Simulation summary

anatase TiO2 (space group I41/amd), F substituting for O, under +2.4% of biaxial strain in the (001) plane, 1 in 20
functional: GGA-PBEsol
remark: doubtful: it includes the strain energy of another functional's geometry
ΔE$_{sub}$: -0.58 eV

SnGeSeTe (space group Pm, monoclinic), ultrathin sheet, thickness of 2 layers
functional: r2SCAN+rVV10
remark: doubtful
average electron effective mass: 1.40 m_0

HgPd$_{2}$Pt (space group C2/m, monoclinic)
functional: GGA-PBE
mean atomic volume: 16.7 A^3/atom

Al2SeS, As substituting for Se in a sheet, 1 in 9
functional: GGA-PBE
remark: doubtful
valence band maximum below the vacuum level: 5.73 eV

WP2 (space group Cmc21), neutral P vacancy (5-fold site), 36-atom cell, W-rich
functional: r²SCAN
E$_{form}$: 2.75 eV

mixed-valence perovskite AuCsCl$_{3}$, neutral interstitial Cu atom, 30-site supercell, all Δμ = 0 relative to the elemental phases
functional: PET-OMat-S+D3(BJ) (machine-learned potential)
E$_{form}$: 0.66 eV

CuAu-type PtNi (110), 7.6 Å thin film
functional: GGA-PBEsol
average nearest-neighbor distance ⟨d$_{NN}$⟩: 2.557 Å
z$_{max}$ − z$_{min}$ of the slab's atomic positions: 5.622 Å
shortest interatomic distance: 2.541 Å

Hg$_{2}$MgN$_{2}$ (space group P$\bar{3}$m1, trigonal), neutral N vacancy, 35-site supercell, all Δμ = 0 relative to the elemental phases
functional: r²SCAN
E$_{form}$: -3.11 eV

Ti$_{2}$CN (space group P4/mmm, tetragonal)
functional: revPBE
N(E) within ~0.2 eV of E$_{F}$: 0.309 states/eV per atom
avg. Fermi velocity v$_{F}$: 6.085 10⁵ m/s

GaAl$_{2}$In$_{3}$Cu$_{6}$O$_{12}$ (space group P$\bar{3}$1m, trigonal)
functional: MACE-MPA-0 (machine-learned potential)
G$_{H}$: 43.43 GPa
VRH Young's modulus: 117.1 GPa
highest zone-center phonon frequency of the computed cell: 690.1 cm⁻¹
energy relative to the composition-weighted average of Cu$_{2}$InGaO$_{4}$ and Cu$_{2}$InAlO$_{4}$ in their P$\bar{3}$m1 forms: 1.199 meV atom⁻¹

TiZrHfN$_{3}$ (010) (space group Imm2, orthorhombic), 8.9 Å thin film
functional: PET-OMAD-S (machine-learned potential)
surface formation energy: 1.36 J/m2

Sb2Te3 (space group Pnma), sheet, 1 layer
functional: HSE06@PBE
electron affinity: 3.83 eV

Nb6AlSn (space group Pm-3)
functional: PET-MAD-S 1.6 (machine-learned potential)
mean atomic volume: 18.2 A^3/atom

ordered Hf$_{0.5}$Zr$_{0.5}$S$_{2}$ (space group P$\bar{3}$m1, trigonal), neutral S vacancy (site 3 of 4), 36-atom supercell
functional: PBE+D3(BJ)
average outward displacement of the defect's nearest neighbors: 0.310 Å
max. displacement of host atoms: 0.330 Å

NbTa$_{2}$C$_{3}$ (space group P$\bar{3}$m1, trigonal)
functional: PET-OMat-S (machine-learned potential)
elastic stiffness c44: 210.2 GPa

ZnCa$_{2}$N$_{2}$ (space group I4/mmm, tetragonal)
functional: r²SCAN
average high-frequency dielectric constant: 5.734
polarization-averaged long-wavelength refractive index: 2.395

Mo$_{2}$ZrHfS$_{8}$ (space group Pm, monoclinic)
functional: LDA
remark: doubtful
N(E) within ~0.4 eV of E$_{F}$: 0.191 states/eV per atom

Al$_{6}$AgNi$_{3}$ (space group P$\bar{3}$m1, trigonal)
functional: MACE-MPA-0 (machine-learned potential)
G$_{H}$: 69.94 GPa
VRH Young's modulus: 177.1 GPa
elastic stiffness c11: 215.0 GPa
elastic stiffness c12: 83.04 GPa
elastic stiffness c13: 67.97 GPa
elastic stiffness c33: 271.7 GPa

Ga$_{2}$InSc$_{3}$N$_{6}$ (space group Cm, monoclinic), neutral Sc vacancy (site 2 of 3), 24-site supercell, all Δμ = 0 relative to the elemental phases
functional: r²SCAN
E$_{form}$: 9.12 eV

cubic boron nitride (110), 11.5 Å thin film
functional: r²SCAN
surface formation energy: 2.98 J/m2

wurtzite SiGe (space group P63mc), (10-10) surface, 10.2 Å film, hydrogen-capped
functional: MACE-MPA-0 (machine-learned potential)
surface energy referenced to the bulk and molecular H$_{2}$: 0.142 J/m2

Cd3SSeTe (space group Cm)
functional: Stillinger-Weber (force field)
lowest Γ-point phonon frequency excluding acoustic modes (imaginary reported as negative): 77.53 cm⁻¹

Mo$_{3}$WSe$_{4}$Te$_{4}$ (space group Imm2, orthorhombic), neutral interstitial F atom, 24-atom supercell
functional: GGA-PBE
remark: doubtful
net μ$_{spin}$ per cell: 0.000 μ_B
maximum local spin moment: 0.000 μ_B

CrBr$_{2}$Cl, ultrathin sheet
functional: GGA-PBE
valence band maximum below the vacuum level: 6.21 eV

Al$_{3}$As$_{2}$Sb (space group I$\bar{4}$m2, tetragonal), neutral Al-on-Sb antisite, 30-site supercell, all Δμ = 0 relative to the elemental phases
functional: PET-OMat-S (machine-learned potential)
E$_{form}$: 2.18 eV

MoAsBr, S substituting for Br in a sheet, 1 in 12
functional: LDA
remark: doubtful
work function φ: 5.89 eV

GeSi$_{2}$O$_{6}$ (space group C2, monoclinic), neutral O vacancy (site 1 of 3), 36-atom supercell
functional: GGA-PBEsol
average outward displacement of the defect's nearest neighbors: -0.279 Å
max. displacement of host atoms: 0.428 Å

WTaAs$_{2}$ (space group Pmm2, orthorhombic), Nb at the Ta position, dopant: Nb, 12.5%
functional: r²SCAN
N(E) within ~0.4 eV of E$_{F}$: 0.385 states/eV per atom

Bi2OS2 (space group P4/nmm)
functional: r2SCAN+D3(BJ)
mean atomic volume: 21.7 A^3/atom

GeSb$_{2}$Te$_{4}$ (GST-124) (space group R3m, rhombohedral), neutral Ge self-interstitial, 28-site supercell, all Δμ = 0 relative to the elemental phases
functional: PET-OMat-S (machine-learned potential)
remark: doubtful: it includes the strain energy of another functional's geometry
E$_{form}$: 1.31 eV

rock salt zirconium(IV) carbide (001), 7.1 Å thin film
functional: GGA-PBE
surface formation energy: 1.62 J/m2
measured: ZrC (Fm-3m): mean surface energy 0.9 J/m²

NbTa$_{2}$N$_{3}$ (space group P$\bar{6}$, hexagonal), neutral Nb-on-Ta antisite (6-fold site), 36-site supercell, all Δμ = 0 relative to the elemental phases
functional: MACE-MPA-0 (machine-learned potential)
E$_{form}$: 0.14 eV